the gas-phase dissociation AsCl2(NCO)⁻ → AsCl2⁻ + NCO
functional: ωB97M-V//ωB97X-D3(BJ)
remark: not checked against measurements; a ground state's spin is unsure
fragmentation energy at 0 K: 3.32 eV

interstitial O in a-InGaZnO4 cooled at a rate of 3 K ps⁻¹, at a site where it rests at charge 0 as a peroxide ion, with O bonded to In at 2.19 Å, In at 2.22 Å, Zn at 2.26 Å, and O bonded to Ga at 2.10 Å, Zn at 2.11 Å
functional: HSE06 (relaxed in HSE06)
remark: a learned potential made the glass; not checked against measurements, and a related check on crystals missed; one site in one model
effective U parameter (correlation energy): -0.57 eV

wurtzite GaN (P63mc), Mn substitutional on Ga (Mn_{Ga}), charge +2, spin 1, about C3v symmetry, nucleus: Ga with 4 N at 1.94 to 1.97 Å, 6.08 Å from the atom with the most spin, mean of 6 alike
functional: PBEsol on HSE06 geometries
nuclear quadrupole coupling constant (NQCC) of gallium-69: 6.45 MHz
net unpaired spin inside the atomic Voronoi polyhedron: 0.000 electrons

diamond cubic Si (Fd-3m), Mo at a substitutional site (Mo_{Si}), in its lowest form at each charge
functional: r2SCAN meta-GGA
ΔV_rel (q = -1, EF = EV): 3.9 Å3
V_rel (q = -1, EF = CBM): 6.7 Å3
minimum dE_f/dε over defect orientations for biaxial tensile strain in the (001) plane, q = -1, EF at the VBM: -44 meV/%
upper bound over defect orientations of the formation energy change per unit tensile biaxial strain in the (001) plane, charge -1, Fermi level at VBM: -1 meV/%
minimum ∂E_form/∂ε over orientations, uniaxial tension along [110] with lateral relaxation, charge state -1, Fermi level at Ev: -21 meV/%
maximum strain derivative of the defect formation energy over orientations, uniaxial tension along [110], charge state -1, Fermi level at the VBM: 0 meV/%

amorphous mixed oxide of indium, gallium and zinc in the atomic proportions 1:1:4, O atom (bonded to 2 Ga and 1 Zn; 3.04 Å from the defect) at an O vacancy holding one H (charge -1; as H on metal; the missing O was bonded to 1 Ga and 2 Zn; nearest metals Zn at 1.6 Å, Zn at 1.7 Å, Zn at 2.1 Å, Zn at 2.2 Å and Zn at 3.3 Å)
functional: LAK on r2SCAN geometries
remark: such values missed their lab check; a learned potential made the glass; it may ionize in a larger cell; metals trap two of the electrons, and in HSE06 such forms are almost never as stable as charge +1; includes a lasting rearrangement of the glass
¹⁷O NMR quadrupolar coupling parameter C_Q: 4.17 MHz

gas-phase reaction SiCl2Br⁻ → SiClBr⁻ + Cl
functional: ωB97M-V//ωB97X-D3(BJ)
remark: not checked against measurements
fragmentation energy at 0 K: 4.61 eV

amorphous HfO2 with 6.7 OH/nm², reaction C3H7Cl2Si* + H* → C3H8 + Cl2Si* at a full inhibitor layer of trichloro(propyl)silane (bound by Si(nPr)Cl3 + H* → SiC3H7Cl2* + HCl; 2.5 per nm²), 1.19 nm² cell
functional: transition-state theory on ωB97M-V//r2SCAN+rVV10
remark: r2SCAN+rVV10 missed its lab check on layers' densities and losses; a lower path may exist; one patch of a glass that a learned potential made; the loss may only thin the layer; with estimated vibrations
log10 of the net rate per site in s⁻¹ at 150 °C, for this reaction in the absence of competing ones: -16.4
log10 of the net rate per site in s⁻¹ at 250 °C, for this reaction in the absence of competing ones: -10.9
log10 of the net rate per site in s⁻¹ at 350 °C, for this reaction in the absence of competing ones: -7.1
log10 of the net rate per site in s⁻¹ at 450 °C, for this reaction in the absence of competing ones: -4.4

SiH2CH3* → CH3* + SiH2* on Ru(0001)
functional: harmonic transition-state theory on optB88-vdW//rev-vdW-DF2
remark: the same calculation in rev-vdW-DF2 missed its lab check on barriers; a bond is so stretched that an adsorbate may be little more than its pieces; the barrier may be far too high, as the path may not begin at the reactant's lowest pose
log10(kf/s⁻¹) at 200 °C: 0.9
log10(kf/s⁻¹) at 300 °C: 2.8
log10(kf/s⁻¹) at 400 °C: 4.2

bare TiN (100) substrate, C atom (in C9H24HfN3; bonded to 3 H and N; one of 3 alike) of the adsorbed product of the step Hf(NEtMe)4 → Hf(NEtMe)3* + NEtMe*, coverage 0.86 per nm²
functional: r2SCAN ΔSCF on r2SCAN+rVV10 geometries
remark: not checked against measurements; the product may have lower forms; the hole is probably overscreened in this small cell
core-level C 1s binding-energy shift (relative to C bonded to 3 H and N in gaseous Hf(NEtMe)4, after adding the adsorbate-free surface's work function): -1.31 eV
final-state (screening) part of the C 1s shift (relative to C bonded to 3 H and N in gaseous Hf(NEtMe)4, after adding the adsorbate-free surface's work function): -1.94 eV

zinc-blende GaAs (F-43m), As on Ga's site, charge 0
functional: r2SCAN meta-GGA
remark: such values missed their lab check; one k-point can split like atoms by about 0.3 eV
initial-state As 3d core-level binding energy shift relative to the pristine crystal for an atom 0.0 Å from the defect center: 0.89 eV
arsenic 3d initial-state chemical shift in binding energy, referenced to the perfect lattice and averaged over the 3 atoms in the lower-valued of 2 distinct sets lying 2.6 Å from the centre of the defect: 0.05 eV
As 3d BE shift vs. defect-free bulk in the initial-state approximation (single atom 2.6 Å from the defect centre, higher-valued of 2 environments at this distance): 0.21 eV

Σ3 (110) twist grain boundary in bcc Nb
functional: r2SCAN + Landauer transport
remark: this method missed its lab check
areal resistance: 0.473 fΩ m²
mean electron reflectivity: 47.0 %
Landauer conductance per unit area: 0.9924 ×10¹⁵ S/m²

Si4O5N2 in non-crystalline form, one He atom
functional: PBE0-D3(BJ) on r2SCAN+rVV10 geometries
remark: not checked against measurements; a learned potential made the glass
ΔE_sol (free gas → lowest-energy site, negative if exothermic, median over 5 cells): -0.04 eV

Ge(110) with adsorbed H covering the rest of the surface, band of the bend of GeH bonded to three Ge (the lower in wavenumber of 2 such; one mode per cell) at the reacting site after the step GeH3* → GeH* + H2(g) (at two bonded surface atoms (Ge-GeH3 and Ge-H)), 1.4 nm² cell
functional: r2SCAN+rVV10
remark: the product may have lower forms
ν̃_harm: 559 cm-1
vibrational wavenumber in the harmonic approximation with hydrogen exchanged for deuterium: 398 cm-1

Br-atom loss on electron ionization of gaseous GaBr2 (products: GaBr⁺ + Br + 2 e⁻)
functional: ωB97M-V//ωB97X-D3(BJ)
remark: not checked against measurements
thermochemical onset at 0 K: 11.02 eV

a single Ir adatom on Ir(111) with Ag in a quarter of its top layer
functional: DFT (PBEsol)
remark: the same calculation in r2SCAN+rVV10 missed its lab check on metal adatoms; the added element's arrangement is assumed
energy change on adsorbing an isolated atom on the surface (negative if bound): -6.668 eV

Nb + Os system (two neutral atoms in free space), lowest electronic state found, head-on collision, by centre-of-mass energy
functional: scalar-relativistic MP2
remark: not checked against measurements
internuclear separation at closest approach for E = 300 eV: 0.941 angstrom
internuclear separation at closest approach for E = 1000 eV: 0.714 angstrom
internuclear separation at closest approach for E = 3000 eV: 0.525 angstrom